Computed values

| Formula | Space group | System | Method | Remark | Result |
|---|---|---|---|---|---|
| rearranged form of amorphous HfO2 with F, then modified (added HF: 5.0 per nm²) | - | recoil ejection of H from the surface, 6.498 eV H recoil perpendicular to and away from the surface, site 2.36 Å below the outermost atom, 1 H–F surface bond, cell area 1.19 nm², 0 K, one run | r2SCAN molecular dynamics | a learned potential made the glass | instantaneous restoring force experienced by H at time 1.56 fs 3.33 eV/Å; instantaneous restoring force experienced by H at time 3.36 fs 4.76 eV/Å; instantaneous restoring force experienced by H at time 5.95 fs 2.91 eV/Å; instantaneous restoring force experienced by H at time 10.57 fs 0.62 eV/Å; instantaneous restoring force experienced by H at time 17.32 fs 0.17 eV/Å; instantaneous restoring force experienced by H at time 26.3 fs 0.05 eV/Å |
| orthorhombic Sb₂Se₃ | - | interstitial F (Fᵢ) | DD-RSH-CAM | a lower state may be missing; this method missed its lab check | transition level ε(+/-) measured from the VBM 0.40 eV; transition level ε(+/-) measured down from the CBM 0.97 eV |
| CoSi | P2₁3 | V_Si–H complex, H in 3-fold Co coordination | r2SCAN | - | H vibrational energy ħω (lowest of three modes, frozen host lattice) 127 meV; second-lowest of the three local vibrational mode energies of H (host atoms fixed) 127 meV; energy of the highest of the three local vibrational modes of H in a frozen host lattice 135 meV |
| LiNbO3-type LiTaO₃ | - | Li-site vanadium | HSE06 | this method missed its lab check on levels | zero-phonon energy for electron capture at a centre of charge +3 2.90 eV; relaxation energy for electron capture in charge state +3 1.24 eV; mean phonon energy of the q → q − 1 electron-capture transition with q = +3 80 meV; lower bound to the Huang-Rhys S factor for electron capture at a centre in charge state +3 15.5; classical activation energy for non-radiative electron capture by a centre of charge +3 0.56 eV; PL band maximum ħω_max for radiative capture of a CBM electron in charge state +3 1.66 eV |
| indium gallium oxide (amorphous, 2 In per 1 Ga) | - | Ga atom (bonded to 4 O; 3.68 Å from the defect) at interstitial H (charge +1; as a hydroxyl; nearest metals In at 2.5 Å, In at 2.7 Å, Ga at 2.7 Å, In at 2.7 Å and In at 2.9 Å) | r2SCAN | not checked against measurements; a learned potential made the glass; without the cell's charged background, about 0.2 eV higher per unit of positive charge; with the core hole its sign may differ | initial-state chemical shift of the Ga 1s binding energy from its mean in the defect-free film 0.17 eV; initial-state ΔBE(Ga 1s) vs. the same atom without the defect 0.07 eV |
| aqueous conversion of [Sn(C2H7O7P2)(H2O)4]⁺ (roughly square pyramidal, singlet, ligand bound by 1 phosphoryl O, protonated at alcohol O and phosphoryl O ×3) to [Sn(C2H7O7P2)(H2O)2]⁺ (seesaw, singlet, ligand bound by 2 phosphoryl O, protonated at alcohol O and phosphoryl O ×3) | - | balanced by liquid water; ligand, in any protonation state: 1-hydroxyethane-1,1-diphosphonate | r2SCAN-D4/SMD//B3LYP-D4 with no outer waters | not checked against measurements | standard-state Gibbs free energy change (25 °C) -6.0 kJ mol⁻¹ |
| α-cristobalite SiO2(101) with 4.9 single silanols per nm² | - | N atom (in C4H12N2P; bonded to 2 C and P; one of 2 alike) of the adsorbed product of the step O-H* + P(NMe2)3 → O-P(NMe2)2* + HNMe2, coverage 0.61 per nm² | r2SCAN+rVV10 | the product may have lower forms | r(N-C) 1.46 Å; r(N-P) 1.67 Å; height relative to the topmost heavy atom of the surface before adsorption 1.6 Å |
| Br-covered InP(110) at a coverage of 4.1 Br atoms/nm², starting from the clean surface | - | reaction 1/2 Br2(g) → Br(surface), surface unit cell of 1.47 nm² | HSE06//r2SCAN+rVV10 | r2SCAN+rVV10 missed its lab check on metals; a rebuilt layer, which a real surface needn't reach | mean ΔE_rxn from zero up to this coverage -1.54 eV; average ΔE of reaction over the coverage range from 2.7 per nm² to the present coverage -1.49 eV |
| the second transition state in the aqueous cleavage of the Si-N bond of Si(CH3)(OH)2-NHSiH3 (a cluster model of SiCN) by HF with H3PO4 | - | 3 further explicit waters, etchant at 1 mol/L, its parts already together, associative path; at this point: Si-N breaks | B3LYP-D4/C-PCM | - | Si–N(leaving group) distance 2.439 Å; magnitude of the imaginary wavenumber 151 cm^-1 |
| Mo | Im3̄m | Cu_Mo-C_i pair, supercell of 108 sites, pair distance 1.89 Å, 4 shared host neighbours, C with 5 neighbouring Mo | RPBE on rescaled r2SCAN geometries | not checked against measurements; the interaction reaches far, so further shells and periodic images may matter | binding energy (positive for attraction) 0.629 eV |
| dissociation of adsorbed HCOOH into adsorbed HCO and adsorbed OH on Ru(0001) bearing 1.3 1,3-cyclohexadiene molecules per nm² | - | 1.59 nm² cell, chd: 1,3-cyclohexadiene | rev-vdW-DF2 | this method missed its lab check on clean surfaces' barriers; the search may have missed a lower arrangement of the layer | activation energy (E_a) relative to the adsorbed reactant state 0.16 eV |
| acid hydrolysis of the Si–Ge bond in the SiGe cluster model SiH(GeH₃)₂-GeH₃ by aqueous H₃O⁺ | - | 3 more waters included explicitly, 1 mol dm⁻³ etchant, proceeds directly with no adduct | ωB97M-V/C-PCM//B3LYP-D4 | this method missed its lab check; probably too high, as the hydronium must stay beside the bond | Gibbs free energy of the reactant complex relative to the separated reactants at 25 °C 51.9 kJ mol⁻¹; ΔG‡ relative to separated reactants (Si–O forming, Si–Ge breaking, 2 H transfers, 25 °C) 193.2 kJ mol⁻¹; ΔG of the product complex vs. separated reactants (25 °C) 17.9 kJ mol⁻¹ |